Computed values

Formula & Symmetry & Functional & ⟨q_Bader⟩(Cu) [e] & ⟨q_Bader⟩(Sn) [e] & ⟨q_Bader⟩(Se) [e] & ⟨q_Bader⟩(S) [e] \\
\hline
CuSn2SeS3 & R-3m & DFT (r2SCAN) & 0.58 & 1.41 & -0.72 & -0.89 \\